Within HSE06-D3(BJ)//r2SCAN+rVV10, the etch step (*Ge)(*GeH)GeF2 + HF(g) + H2O(g) → (*Ge)GeF3 + *GeH2 + H2O(g) (HF breaking the Ge-Ge chain bond, with H2O as the proton's relay; once the site has reacted with 1 HF) on Ge(110), with one H on each top Ge atom (1.36 nm² cell) (remark: its k-points omit Γ, so the gap may be too wide) is found to have a theoretical electronic gap of the starting thin slab model, counting surface states of 2.41 eV, a highest occupied level of the slab relative to the vacuum level before reaction of -5.42 eV, a LUMO level of the slab before the etch step (E_vac = 0) of -3.01 eV, a theoretical transition-state bandgap of the thin slab with surface states of 1.71 eV, a theoretical Eg (thin slab with surface states, after the step, any gaseous product desorbed) of 2.12 eV and a vacuum-aligned highest occupied level of the product slab, free of gaseous products of -5.64 eV.
regular Ge-Ge bonding site near the interface of Ge(001) with GeO2 (1.1 Å into the Ge from interface 1, total charge +1, reaction: Ge-H-Ge → Ge-Ge + H on a nearby anion) was studied in HISS (remark: one path at one site in one model; more than one step, with one saddle converged; not checked against measurements), where its barrier for the forward reaction equals 1.29 eV.
Within r2SCAN on HSE06 geometries, Cu incorporated on the Si sublattice in alpha-quartz SiO2 (charge -1, spin 1, about C2 symmetry, nucleus: O with 1 Si at 1.59 Å and 1 Cu at 1.82 Å, 1.82 Å from the atom with the most spin, mean of 2 alike) (remark: in a test radical the isotropic part was over 25% off the all-electron value) is found to have an isotropic hyperfine interaction with the oxygen-17 nucleus of -36.9 MHz and an electron–nuclear dipolar coupling constant T for ¹⁷O (A∥ = A_iso + 2T) of -17.2 MHz.
As incorporated on the N sublattice in InAl7N8 (indium aluminum nitride) [Cm, No. 8] (an ordered alloy, on the 2a site with 4 Al neighbours at a mean 1.94 Å) was studied in DFT (r2SCAN), where its QTAIM charge of the As atom with the defect in the +6 charge state equals 1.31 e, its QTAIM charge of the As atom with the defect in the +1 charge state equals -1.72 e and its QTAIM charge of the As atom with the defect in the 0 charge state equals -2.28 e.
The B step edge (close-packed, triangular microfacet) on the (111) face of CoSi2 (cobalt silicide) (fluorite structure, unreconstructed, terrace ending in a whole Si-Co-Si layer, one layer high, from the vicinal (110) surface with terraces 4.3 Å wide, lowest-energy edge termination in PBEsol at midway chemical potentials, whose least coordinated atom is Co with 6 neighbours, stoichiometric) was studied in DFT (PBEsol), where its E_step(unrelaxed) − E_step(relaxed) per step period equals -18 meV, its number of missing neighbors within 2.76 Å per step period, in excess of those of the terraces equals 1.33, its period along the step edge equals 3.76 Å and its step height equals 3.07 Å.
Within HSE06 ΔSCF on r2SCAN geometries, C incorporated on the Al sublattice paired with Zn incorporated on the Al sublattice in α-Al2O3 [R-3c, No. 167] (charge 0, atom: O with 1 C at 1.28 Å, 1 Zn at 2.06 Å and 1 Al at 2.20 Å, 1.3 Å from the defect) (remark: such values missed their lab check) is found to have an O 1s BE shift vs. pristine crystal of 2.21 eV.
Within LAK ΔSCF on r2SCAN geometries, a Ga atom (neighbours O at 1.84, 1.87, 1.93 and 2.15 Å; H at 1.73 Å; nearest metal Ga at 3.10 Å; 1.73 Å from the defect) at an O vacancy holding one H (charge +1; as H on metal; the missing O was bonded to 2 In and 1 Ga; nearest metals Ga at 1.7 Å, In at 2.2 Å, In at 2.3 Å, Zn at 2.7 Å and Zn at 3.5 Å) in In-Ga-Zn oxide (amorphous, 4:2:3 metal atomic ratio) (remark: not checked against measurements; a learned potential made the glass; without the cell's charged background, about 0.2 eV higher per unit of positive charge) is found to have a Ga 2p XPS binding energy shift vs. the mean over Ga atoms in the defect-free film of 0.23 eV.
A vacant Si site in sinoite (Si2N2O) (net spin 0 μB at charge -2 and 1 μB at charge -3, in a metastable form at charge -3) was studied in hybrid DFT (HSE06), where its (2-/3-) defect level above the top of the valence band equals 4.00 eV and its (2-/3-) defect level below the bottom of the conduction band equals 2.59 eV.
An H atom (neighbours In at 1.73 Å (which has 5 O), Zn at 1.73 Å (3 O); nearest O at 2.23 and 2.53 Å) at an O vacancy holding one H (charge -1; as H on metal; the missing O was bonded to 3 In and 1 Zn; nearest metals In at 1.7 Å, Zn at 2.0 Å, Zn at 2.2 Å, Zn at 2.7 Å and Zn at 3.0 Å) in In-Zn-O in the amorphous phase (In:Zn at. ratio 1:3) was studied in DFT (r2SCAN) (remark: such values missed their lab check, which had only other elements; a learned potential made the glass; it may ionize in a larger cell; metals trap two of the electrons, and in HSE06 such forms are almost never as stable as charge +1), where its ²H NMR quadrupolar coupling parameter C_Q equals 0.082 MHz and its quadrupole asymmetry parameter η equals 0.19.
Within rev-vdW-DF2, adsorbed cyclo[C(CH(CH)(CH2))CCHC(CH3)(O)CCH] on the Ru(10-15) surface is found to have a shortest C-Ru distance (adsorbate C, surface Ru) of 2.05 Å, a shortest O-Ru distance (adsorbate O, surface Ru) of 2.05 Å, a r_max(C–C), adsorbate-internal bonds of 1.56 Å and an adsorbate C–O bond length of 1.45 Å.
Within rev-vdW-DF2, an ordered monolayer of the thiol C12H10S (R-SH → RS* + ½ H2, R = biphenyl-4-yl) on bare Mo(110) substrate (4.77 molecules per nm², 2 per cell) (remark: not checked against measurements) is found to have a SAM formation energy per molecule vs the unfunctionalized surface and gas-phase precursor (negative if exothermic) of -3.19 eV, a grafting energy per unit area from the vapour onto the ungrafted surface (negative = favourable) of -15.2 eV/nm² and a substrate work function before coating of 4.83 eV.
As-doped Si3Ge (P-4m2, 2.08% of Si sites substituted, 7.5×10²⁰ cm⁻³) (ordered alloy, periodic array of neutral dopants, site beside 2 Si and 2 Ge, at the undoped r2SCAN lattice, site symmetry mm2, no spin-orbit coupling) was studied in TASK on r2SCAN geometries (remark: not checked against measurements; another form is close in energy, and other methods may prefer it), where its n/ND equals 1.
an O vacancy near the interface of amorphous Al2O3 on amorphous InGa3Zn2O8 (1.6 Å into the amorphous InGa3Zn2O8 from interface 2, at a site bonded to 1 Ga + 2 Zn) was studied in hybrid DFT (HSE06) (remark: one site in one model; a metastable level; the glass itself may hold the carrier; this method missed its lab check; includes rebonding), where its vertical CTL (+1 → 0) referenced to the VBM of a-InGa3Zn2O8 equals 3.49 eV, its relaxation energy after the vertical transition from charge +1 to 0 equals 0.91 eV, its vertical CTL (0 → +1) referenced to the VBM of a-InGa3Zn2O8 equals 0.99 eV, its relaxation energy after the vertical transition from charge 0 to +1 equals 1.59 eV and its total mass-weighted displacement, +1/0 equals 7.0 amu^½ Å.
Within B2GP-PLYP-D3(BJ)//ωB97X-D3(BJ), the gas-phase dissociative electron attachment e⁻ + GaH2(OSiMe3) → GaH2⁻ + OSiMe3 (remark: not checked against measurements) is found to have a thermochemical threshold at 0 K of 3.83 eV.
An O atom (in C2H5O2; bonded to C, and to Si of the surface) of reacted acetic acid (turned into C2H5O2 (with H from the slab, on Si)) on H-terminated Si(111) (one H per top-layer Si atom) (coverage 0.87 per nm²) was studied in HSE06 ΔSCF on r2SCAN+rVV10 geometries (remark: not checked against measurements; other products may be lower), where its O 1s binding energy shift relative to O bonded to C in gas-phase AcOH equals -1.84 eV.
Within DFT (r2SCAN), the Sc-Pd-Ga compound ScPdGa [Pnma, No. 62] (r2SCAN structure, axes b < a < c) is found to have a ballistic conductance per unit area across the (001) plane of 0.413 ×10¹⁵ S/m², a ballistic conductance per unit area across the (100) plane of 0.660 ×10¹⁵ S/m², a ballistic conductance per unit area across the (010) plane of 0.536 ×10¹⁵ S/m², a ballistic conductance per unit area across the (110) plane of 0.626 ×10¹⁵ S/m², a ballistic conductance per unit area across the (101) plane of 0.613 ×10¹⁵ S/m² and a ballistic conductance per unit area across the (011) plane of 0.511 ×10¹⁵ S/m².
Within HSE06 (relaxed in HSE06), the Cl_O defect in a-Ga-Zn-O (Ga/Zn = 2/1) (at an O site originally bonded to Ga at 1.85 Å, Ga at 2.03 Å, Zn at 2.12 Å, Zn at 2.15 Å) (remark: a learned potential made the glass; not checked against measurements; one site in one model) is found to have a V_O filling energy per ½Cl2 (charge 0 vacant, +1 occupied, εF at the CBM, negative if energy is released) of -1.69 eV and a V_O filling energy per ½Cl2 (charge +2 vacant, +1 occupied, εF at the CBM, negative if energy is released) of -2.42 eV.
An In atom (bonded to 6 O; 3.88 Å from the defect) at an O vacancy (charge +2; the missing O was bonded to 1 In, 1 Ga and 1 Zn; nearest metals In at 2.6 Å, Zn at 2.7 Å, Zn at 2.8 Å, Ga at 2.9 Å and In at 3.1 Å) in amorphous InGaZnO4 (cooled at 270 K/ps) was studied in DFT (r2SCAN) (remark: not checked against measurements; a learned potential made the glass; includes a lasting rearrangement of the glass; without the cell's charged background, about 0.2 eV higher per unit of positive charge; with the core hole its sign may differ), where its initial-state ΔBE(In 1s) vs. the In mean in the defect-free film equals 0.02 eV and its change in the atom's initial-state In 1s binding energy on introducing the defect equals 0.31 eV.
AlH2 adsorbed on the (100) facet of RuAl with Al as the terminating layer was studied in rev-vdW-DF2, where its minimum Al(ads)-Al(surf) bond distance equals 2.73 Å, its shortest Al-Ru distance (adsorbate Al, surface Ru) equals 3.01 Å, its shortest H-Al distance (adsorbate H, surface Al) equals 1.77 Å and its adsorbate Al–H bond length equals 1.76 Å.
the reaction Ir(cyclo[CCHCHCHCH])(CO)2* → Ir(CO)2* + cyclo[CCHCHCHCH]* on Si-terminated IrSi(011) (axes b < a < c) was studied in RPBE//rev-vdW-DF2, where its activation energy (Ea) relative to the adsorbed reactant state equals 0.58 eV.
A surface O atom (bonded to 2 Zr, and to Cl of the adsorbate; 0.1 Å above the adsorbate-free surface's top heavy atom) beside reacted Cl2 (split into Cl (on O) and Cl (on Zr)) on bare monoclinic ZrO2(-111) (coverage 0.75 per nm²) was studied in r2SCAN ΔSCF on r2SCAN+rVV10 geometries (remark: its lab check passed, but had no case like this; other products may be lower), where its O 1s CLS in the initial-state approximation, relative to the substrate peak equals 1.53 eV.
Within a collision-limit estimate on CCSD(T)//PBE0-D3(BJ), the gas-phase reaction SbMe2(iBu) → SbMe2 + iBu (remark: not checked against measurements) is found to have a maximum possible log10 k∞ at 200 °C, k∞ in s⁻¹ of -6.9, a maximum possible log10 k∞ at 300 °C, k∞ in s⁻¹ of -2.2 and a maximum possible log10 k∞ at 400 °C, k∞ in s⁻¹ of 1.0.
free-standing defect-free h-BN monolayer with one W adatom, at 4% biaxial tensile strain was studied in rev-vdW-DF2 on r2SCAN+rVV10 geometries (remark: not checked against measurements; assumes that the spin changes freely), where its out-of-plane migration barrier through the layer from the landing site equals 2.62 eV.
Mg/Hf co-substituted wurtzite AlN with cation-site fractions of 8.33% Mg and 8.33% Hf ((0001) film at +3% biaxial strain, one quasi-random Al40Mg4Hf4N48 cell) was studied in r2SCAN+rVV10 (remark: not checked against measurements), where its low-frequency dielectric constant for E ⊥ c, clamped cell equals 8.86 and its c-axis static dielectric constant, strain-clamped equals 12.03.